DFT results

bare W(110), reaction MoOCl4 → MoOCl3* + Cl* at a full inhibitor layer of bis(dimethylamino)dimethylsilane (bound by SiMe2(NMe2)2 → SiC4H12N* + C2H6N*; 1.3 per nm²), 1.48 nm² cell by r2SCAN+rVV10 (remark: not checked against measurements; from a constrained structure, not a true saddle) → transition-state energy relative to the separated reactants -4.65 eV
bare Ru(0001), reaction HfCp(NMe2)3 → C11H22HfN3* + H* (by C-H scission; HfCp(NMe2)3 = (cyclopentadienyl)tris(dimethylamido)hafnium) at a full inhibitor layer of hexanethiol (bound by HexSH → C6H13S* + ½ H2; 5.7 per nm²), less one molecule per cell,, 1.57 nm² cell by r2SCAN+rVV10 (remark: not checked against measurements; from a constrained structure, not a true saddle) → transition-state energy relative to the separated reactants 4.10 eV, ΔE‡ (from the adsorbed state) 4.82 eV, TS energy on the inhibited surface relative to that on the uninhibited surface, each at its best site 7.15 eV
a-Al2O3 (7.2 OH/nm²), reaction [C4H4N]* + MoO2Cl2 → Cl* + [C4H4N]MoO2Cl at a full inhibitor layer of pyrrole (bound by pyrrole + OH* → C4H4N* + H2O; 2.7 per nm²), 1.11 nm² cell by optB88-vdW//r2SCAN+rVV10 (remark: not checked against measurements; one patch of a glass that a learned potential made; the slab has a lower form) → transition-state energy relative to the separated reactants 0.15 eV, ΔE‡ (from the adsorbed state) 1.31 eV, ΔE_rxn (separated reactants → separated products) 0.34 eV
methylated amorphous SiO2 (a model of SiOCH), with 2.8 Si-CH3 and 1.4 OH per nm², reaction C-H* + RuO4 → C-(RuO4·H)* at a full inhibitor layer of methanesulfonic acid (bound by MeSO3H + OH* → CH3SO3* + H2O; 0.7 per nm²), 1.45 nm² cell by optB88-vdW//r2SCAN+rVV10 (remark: not checked against measurements; one patch of a glass that a learned potential made; the slab may have a lower form) → transition-state energy relative to the separated reactants 0.74 eV, ΔE‡ (from the adsorbed state) 1.35 eV, TS energy on the inhibited surface relative to that on the uninhibited surface, each at its best site 0.06 eV, E(adsorbed products) − E(separated reactants) -0.59 eV
a-HfO2 (6.7 OH/nm²), reaction [C4H9S]* + HfCp(NMe2)3 → NMe2* + [C4H9S]Hf(C5H5)(NMe2)2 (HfCp(NMe2)3 = (cyclopentadienyl)tris(dimethylamido)hafnium) at a full inhibitor layer of butanethiol (bound by BuSH + OH* → C4H9S* + H2O; 3.3 per nm²), 1.19 nm² cell by rev-vdW-DF2//r2SCAN+rVV10 (remark: not checked against measurements; from a constrained structure, not a true saddle; one patch of a glass that a learned potential made) → transition-state energy relative to the separated reactants 0.77 eV, ΔE‡ (from the adsorbed state) 1.50 eV
amorphous Si3N4 with 4.3 NH2 and 4.3 NH per nm², reaction N-H* + Hf(NMe2)4 → N-Hf(NMe2)3* + HNMe2 (Hf(NMe2)4 = tetrakis(dimethylamido)hafnium) at a full inhibitor layer of butyltrihydroxysilane (bound by Si(nBu)(OH)3 + NH2* → SiC4H11O3* + NH3; 3.4 per nm²), 1.16 nm² cell by rev-vdW-DF2//r2SCAN+rVV10 (remark: not checked against measurements; from a constrained structure, not a true saddle; its edge-sharing tetrahedra may be unusually reactive; one patch of a glass that a learned potential made; the slab has a lower form) → transition-state energy relative to the separated reactants 6.53 eV, ΔE‡ (from the adsorbed state) 7.20 eV, TS energy on the inhibited surface relative to that on the uninhibited surface, each at its best site 7.16 eV